DFT results

- MgZrO3 (R32): r2SCAN density 4.383 g/cm³, mean distance to the nearest neighbour 2.063 Å, lattice constant a 5.289 Å, mean distance from the Zr site to its 6 nearest neighbours 2.129 Å
- trigonal NbHfYO6 (P-31c, No. 163): r2SCAN density 6.404 g/cm³, mean distance to the nearest neighbour 2.037 Å, lattice constant a 5.339 Å, lattice constant c 9.584 Å, mean distance from the Y site to its 6 nearest neighbours 2.308 Å
- rhombohedral ReFe3TiSc (R3m, No. 160): r2SCAN (remark: not the ground state; doubtful) density 8.500 g/cm³, mean distance to the nearest neighbour 2.614 Å, lattice constant a 4.928 Å, lattice constant c 12.45 Å, mean distance from Fe to its 6 nearest neighbours 2.481 Å, mean distance from Re to its 6 nearest neighbours 2.515 Å
- SnZr3SSe7 (P3m1): r2SCAN+D3(BJ) density 5.332 g/cm³, mean distance to the nearest neighbour 2.673 Å, lattice constant a 3.781 Å, lattice constant c 24.59 Å, mean distance from the Sn site to its 6 nearest neighbours 2.699 Å
- HfVCS (P-6m2): r2SCAN density 8.692 g/cm³, mean distance to the nearest neighbour 2.265 Å, lattice constant a 3.276 Å, lattice constant c 11.24 Å, mean distance from the V site to its 3 nearest neighbours 2.135 Å
- cubic FeCaSrBaS6 (F-43m, No. 216): r2SCAN density 3.615 g/cm³, mean distance to the nearest neighbour 2.543 Å, lattice constant a 9.806 Å, mean distance from the S site to its first shell of neighbours 2.264 Å
- tetragonal SrLiSb (P4/nmm, No. 129): r2SCAN density 4.286 g/cm³, mean distance to the nearest neighbour 3.043 Å, lattice constant a 4.762 Å, lattice constant c 7.392 Å, mean distance from the Sb site to its 4 nearest neighbours 2.889 Å
- monoclinic ZnGePAs (Cc, No. 9): HSE06 density 4.733 g/cm³, mean distance to the nearest neighbour 2.372 Å, lattice constant a 7.901 Å, lattice constant b 7.902 Å, lattice constant c 6.736 Å, β of the conventional cell 125.5 °